Calculated properties

- InAlP2 (space group P-4m2, No. 115), Sn dopant on an In site: HSE06 (remark: a lower state may be missing; a charge may not be stable; this method missed its lab check on levels) zero phonon line (hole capture at charge 0) 2.11 eV, relaxation energy (hole capture at charge 0) 0.14 eV, mean phonon energy (hole capture at charge 0) 40 meV, lower bound on the Huang Rhys factor (hole capture at charge 0) 3.6, classical barrier to nonradiative capture (hole capture at charge 0) 6.71 eV, emission peak if radiative (hole capture at charge 0) 1.97 eV